Computed values

Calculations on Ge on Si's site next to Se on Si's site in diamond cubic Si (Fd-3m) (net spin 0 μB at charge +2 and 1 μB at charge +1) with DD-r2SCAN yield a configuration-coordinate difference ΔQ between the q = +2 and q = +1 equilibrium geometries of 0.49 amu^½ Å and a maximum atomic displacement between charge states +2 and +1 of 0.03 angstrom.

Calculations on a Co(Ge) center in rutile germanium dioxide (P4_2/mnm, tetragonal) (net magnetization 1 μB (q = 0), 0 μB (q = -1)) with HISS yield a configuration-coordinate difference ΔQ between the q = 0 and q = -1 equilibrium geometries of 0.90 amu^½ Å and a maximum atomic displacement between charge states 0 and -1 of 0.06 angstrom.

Calculations on a Ta(Hf) center in ordered Hf0.5Zr0.5O2 (Pc, monoclinic) (net magnetization 2 μB (q = -1), 1 μB (q = -2)) with HISS (remark: one charge is never the lowest (negative U)) yield a configuration-coordinate difference ΔQ between the q = -1 and q = -2 equilibrium geometries of 8.10 amu^½ Å and a maximum atomic displacement between charge states -1 and -2 of 0.53 angstrom.

With HSE06 hybrid DFT, we obtain for interstitial H near the interface of amorphous Al2O3 on bixbyite In2O3(001) (1.3 Å into the bixbyite In2O3 from interface 2, bonded to 1 O at charge +1, bonded to 1 In at charge -1) (remark: one site in one model; one charge is only metastable; its depth differs with its charge; this method missed its lab check; includes rebonding) a configuration-coordinate difference ΔQ between the +1 and -1 charge states of 7.0 amu^½ Å.

Calculations on a V(Be) center in alpha-beryllium oxide (net magnetization 2 μB (q = 0), 1 μB (q = -1)) with HSE06 hybrid DFT yield a configuration-coordinate difference ΔQ between the q = 0 and q = -1 equilibrium geometries of 0.90 amu^½ Å and a maximum atomic displacement between charge states 0 and -1 of 0.16 angstrom.

With r2SCAN meta-GGA, we obtain for interstitial N in 3C-SiC (F-43m) (net spin 1 μB at charge +2 and 0 μB at charge +1) (remark: the spin is unsure; a lower electronic state was found) a configuration-coordinate difference ΔQ between the q = +2 and q = +1 equilibrium geometries of 0.93 amu^½ Å and a maximum atomic displacement between charge states +2 and +1 of 0.08 angstrom.

Calculations on interstitial H near the interface of Al2O3 on Ge(001) (0.3 Å into the Ge from interface 2, the lower (001) face of Ge against Al2O3, bonded to 1 O at charge +1, bonded to 1 O at charge -1) with HSE06 hybrid DFT (remark: one site in one model; one charge is only metastable; its rebonding leaves an atom further out short of a bond; this method missed its lab check; includes rebonding) yield a configuration-coordinate difference ΔQ between the +1 and 0 charge states of 7.9 amu^½ Å.

Calculations on a Sc(Ce) center in cubic ceria (net magnetization 3 μB (q = +2), 2 μB (q = +1)) with r2SCAN meta-GGA (remark: the same atoms are lower as another defect) yield a configuration-coordinate difference ΔQ between the q = +2 and q = +1 equilibrium geometries of 2.78 amu^½ Å and a maximum atomic displacement between charge states +2 and +1 of 0.34 angstrom.

With HSE06 hybrid DFT, we obtain for a Si vacancy near the interface of SiO2 on Si0.75Ge0.25(110) strained to Si (2.9 Å into the Si0.75Ge0.25 from interface 1, at a site bonded to 2 Ge + 2 Si) (remark: one site in one model; includes a wider rearrangement of the stack; its rebonding leaves an atom further out short of a bond; not converged with the cell's size; this method missed its lab check; includes rebonding) a configuration-coordinate difference ΔQ between the 0 and -2 charge states of 15.3 amu^½ Å.

Calculations on N on As's site next to interstitial H in zinc-blende GaAs (F-43m) (net spin 1 μB at charge 0 and 0 μB at charge -1, in a metastable form at charge -1) with HISS yield a configuration-coordinate difference ΔQ between the q = 0 and q = -1 equilibrium geometries of 3.20 amu^½ Å and a maximum atomic displacement between charge states 0 and -1 of 0.33 angstrom.

With r2SCAN meta-GGA, we obtain for the (Ge(Ga) + F(N)) complex in wurtzite gallium nitride (P6_3mc, hexagonal) (net magnetization 0 μB (q = +3), 1 μB (q = +2)) (remark: one charge is never the lowest (negative U); the pair isn't bound at some charges) a configuration-coordinate difference ΔQ between the q = +3 and q = +2 equilibrium geometries of 3.83 amu^½ Å and a maximum atomic displacement between charge states +3 and +2 of 0.76 angstrom.

With DD-r2SCAN, we obtain for the (V(C) + Mg(C)) complex in carbon (C) (Fd-3m, cubic) (net magnetization 1 μB (q = +1), 0 μB (q = 0)) (remark: the spin is unsure; may be a broken-symmetry spin state) a configuration-coordinate difference ΔQ between the q = +1 and q = 0 equilibrium geometries of 0.36 amu^½ Å and a maximum atomic displacement between charge states +1 and 0 of 0.04 angstrom.

Calculations on an As vacancy near the pseudomorphic In0.5Al0.5As/In0.5Ga0.5As(001) interface (d_int = 2.2 Å in In0.5Al0.5As (interface #1), 1NN shell: 2 Al, 2 In) with HSE06 hybrid DFT (remark: one site in one model; one charge is only metastable; this method missed its lab check; includes rebonding) yield a configuration-coordinate difference ΔQ between the +3 and +1 charge states of 18.0 amu^½ Å.

Calculations on a Fe(Al) center in 2H-aluminum nitride (net magnetization 5 μB (q = 0), 4 μB (q = -1)) with DD-r2SCAN yield a configuration-coordinate difference ΔQ between the q = 0 and q = -1 equilibrium geometries of 0.81 amu^½ Å and a maximum atomic displacement between charge states 0 and -1 of 0.11 angstrom.

With r2SCAN meta-GGA, we obtain for Mg on Si's site next to Si on N's site in beta-Si3N4 (P63/m) (on the N site with 3 Si neighbours at a mean 1.74 Å, net spin 1 μB at charge -2 and 0 μB at charge -3) (remark: the pair isn't bound at some charges) a configuration-coordinate difference ΔQ between the q = -2 and q = -3 equilibrium geometries of 2.45 amu^½ Å and a maximum atomic displacement between charge states -2 and -3 of 0.25 angstrom.

With HSE06 hybrid DFT, we obtain for a Ta(In) center in zinc blende indium phosphide (net magnetization 1 μB (q = +1), 2 μB (q = 0)) a configuration-coordinate difference ΔQ between the q = +1 and q = 0 equilibrium geometries of 1.39 amu^½ Å and a maximum atomic displacement between charge states +1 and 0 of 0.04 angstrom.